## Ba5Re3O15Cl (P63cm)
r2SCAN results
elastic constant (C11): 94.6 GPa
elastic constant (C12): 41.2 GPa
elastic constant (C13): 41.0 GPa
elastic constant (C33): 86.3 GPa
elastic constant (C44): 21.7 GPa

## orthorhombic Cu2 S2 Se1 Si1 (Imm2, orthorhombic)
r2SCAN results
elastic constant (C44): 50.4 GPa
elastic constant (C55): 45.6 GPa
elastic constant (C66): 22.7 GPa

## monoclinic Cd1 O3 Zn2 (Cc, monoclinic)
r2SCAN results
elastic constant (C46): -17.2 GPa

## monoclinic Br2 Mo1 O2 (Cc, monoclinic)
r2SCAN+rVV10 and r2SCAN results
elastic constant (C11): 31.1 GPa
elastic constant (C12): 10.6 GPa
elastic constant (C13): 11.1 GPa
elastic constant (C22): 77.1 GPa
elastic constant (C23): 43.0 GPa
elastic constant (C33): 66.9 GPa

## rhombohedral Mn2 O6 Sn1 Ti1 (R3, rhombohedral)
r2SCAN+U and HSE06 results
elastic constant (C11): 327 GPa
elastic constant (C12): 151 GPa
elastic constant (C13): 123 GPa
elastic constant (C33): 254 GPa
elastic constant (C44): 85.6 GPa
elastic constant (C14): 1.4 GPa

## monoclinic Co1 Ge1 Li2 S4 (Pc, monoclinic)
r2SCAN and HSE06 results
elastic constant (C11): 84.1 GPa
elastic constant (C12): 25.9 GPa
elastic constant (C13): 28.3 GPa
elastic constant (C22): 78.8 GPa
elastic constant (C23): 37.4 GPa
elastic constant (C33): 64.9 GPa

## orthorhombic Ag2 Se3 Si1 (Cmc21, orthorhombic)
r2SCAN+rVV10 and r2SCAN results
elastic constant (C44): 10.0 GPa
elastic constant (C55): 13.8 GPa
elastic constant (C66): 12.5 GPa

## orthorhombic Ba2 Bi1 O6 V1 (Cmc21, orthorhombic)
r2SCAN results
elastic constant (C44): 19.7 GPa
elastic constant (C55): 17.9 GPa
elastic constant (C66): 6.3 GPa

## monoclinic F1 Nb1 O2 (Cc, monoclinic)
r2SCAN results
elastic constant (C46): -23.3 GPa

## orthorhombic B7 Li5 O14 Rb2 (Ama2, orthorhombic)
r2SCAN results
elastic constant (C44): 36.5 GPa
elastic constant (C55): 45.5 GPa
elastic constant (C66): 8.1 GPa

## monoclinic Cu1 In1 S1 Te1 (Cc, monoclinic)
r2SCAN+rVV10 and r2SCAN results
elastic constant (C44): 34.8 GPa
elastic constant (C55): 35.8 GPa
elastic constant (C66): 15.0 GPa
elastic constant (C15): 1.0 GPa
elastic constant (C25): -0.6 GPa
elastic constant (C35): -0.5 GPa

## Al2SbAs (I-42d)
r2SCAN+rVV10 and r2SCAN results
elastic constant (C11): 101 GPa
elastic constant (C12): 49.2 GPa
elastic constant (C13): 49.5 GPa
elastic constant (C33): 100 GPa
elastic constant (C44): 49.0 GPa
elastic constant (C66): 48.7 GPa

## cubic As1 Co1 S1 (P213, cubic)
r2SCAN results
elastic constant (C11): 344 GPa
elastic constant (C12): 42.0 GPa
elastic constant (C44): 103 GPa

## MnAlW2O8 (Pc)
r2SCAN+U and HSE06 results
elastic constant (C11): 316 GPa
elastic constant (C12): 127 GPa
elastic constant (C13): 138 GPa
elastic constant (C22): 293 GPa
elastic constant (C23): 145 GPa
elastic constant (C33): 259 GPa

## monoclinic C1 Ga3 N3 Si1 (Pm, monoclinic)
r2SCAN results
elastic constant (C46): 3.1 GPa

## rhombohedral Ag1 Cr1 S2 (R3m, rhombohedral)
r2SCAN and PBEsol+U results
elastic constant (C11): 130 GPa
elastic constant (C12): 47.2 GPa
elastic constant (C13): 60.4 GPa
elastic constant (C33): 178 GPa
elastic constant (C44): 21.2 GPa
elastic constant (C14): -2.8 GPa

## CuGa5S8 (C2)
r2SCAN results
elastic constant (C46): 0.3 GPa

## monoclinic B2 Se4 Sr1 (Cc, monoclinic)
r2SCAN results
elastic constant (C44): 25.2 GPa
elastic constant (C55): 18.6 GPa
elastic constant (C66): 13.0 GPa
elastic constant (C15): -3.0 GPa
elastic constant (C25): -2.1 GPa
elastic constant (C35): -17.6 GPa

## monoclinic Ag2 Ge1 Hg1 S3 Se1 (Cm, monoclinic)
r2SCAN results
elastic constant (C44): 21.4 GPa
elastic constant (C55): 17.6 GPa
elastic constant (C66): 8.9 GPa
elastic constant (C15): 0.7 GPa
elastic constant (C25): 2.4 GPa
elastic constant (C35): 1.6 GPa

## wurtzite BeTe (P63mc, hexagonal)
r2SCAN results
elastic constant (C11): 121 GPa
elastic constant (C12): 33.7 GPa
elastic constant (C13): 20.8 GPa
elastic constant (C33): 140 GPa
elastic constant (C44): 35.3 GPa

## monoclinic In2 Te3 (Cc, monoclinic)
r2SCAN+rVV10 and r2SCAN results
elastic constant (C46): 0.0 GPa

## orthorhombic Gd5 La3 O12 (I212121, orthorhombic)
r2SCAN and HSE06 results
elastic constant (C44): 60.7 GPa
elastic constant (C55): 60.3 GPa
elastic constant (C66): 58.7 GPa

## monoclinic Hg1 I2 O6 (P21, monoclinic)
r2SCAN+rVV10 and r2SCAN results
elastic constant (C46): 1.0 GPa

## monoclinic Ag1 Ga4 In1 Te8 (C2, monoclinic)
r2SCAN+rVV10 and r2SCAN results
elastic constant (C46): 0.2 GPa

## monoclinic Al1 Ca1 O6 Sc1 Si1 (C2, monoclinic)
r2SCAN results
elastic constant (C44): 75.9 GPa
elastic constant (C55): 47.7 GPa
elastic constant (C66): 80.9 GPa
elastic constant (C15): 19.9 GPa
elastic constant (C25): 16.5 GPa
elastic constant (C35): 31.6 GPa

## Ruddlesden–Popper Ca3Mn2O7 (Cmc21, orthorhombic)
r2SCAN+U and PBEsol+U results
elastic constant (C11): 272 GPa
elastic constant (C12): 140 GPa
elastic constant (C13): 118 GPa
elastic constant (C22): 253 GPa
elastic constant (C23): 102 GPa
elastic constant (C33): 250 GPa

## monoclinic MnZrF6·5H2O (C2, monoclinic)
r2SCAN+U+rVV10 and HSE06 results
elastic constant (C44): 9.5 GPa
elastic constant (C55): 9.9 GPa
elastic constant (C66): 11.8 GPa
elastic constant (C15): -1.9 GPa
elastic constant (C25): 0.9 GPa
elastic constant (C35): 0.2 GPa

## orthorhombic Ge1 I3 Rb1 (P212121, orthorhombic)
r2SCAN+rVV10 and r2SCAN results
elastic constant (C44): 9.6 GPa
elastic constant (C55): 11.5 GPa
elastic constant (C66): 14.9 GPa

## SbO(AsO4) (P212121)
r2SCAN results
elastic constant (C44): 57.0 GPa
elastic constant (C55): 67.2 GPa
elastic constant (C66): 68.8 GPa

## monoclinic Ag1 Ga1 S1 Te1 (Cc, monoclinic)
r2SCAN+rVV10 and r2SCAN results
elastic constant (C46): -2.4 GPa

## tetragonal Ca1 N2 Si1 (I-42d, tetragonal)
r2SCAN results
elastic constant (C11): 358 GPa
elastic constant (C12): 71.1 GPa
elastic constant (C13): 115 GPa
elastic constant (C33): 145 GPa
elastic constant (C44): 119 GPa
elastic constant (C66): 53.4 GPa

## orthorhombic Mn1 O7 Y3 (C2221, orthorhombic)
r2SCAN+U and HSE06 results
elastic constant (C44): 99.2 GPa
elastic constant (C55): 97.2 GPa
elastic constant (C66): 82.1 GPa